- NiAg (R-3m, No. 166): SevenNet-l3i5 (machine-learned potential) mean atomic volume 14.7 A^3/atom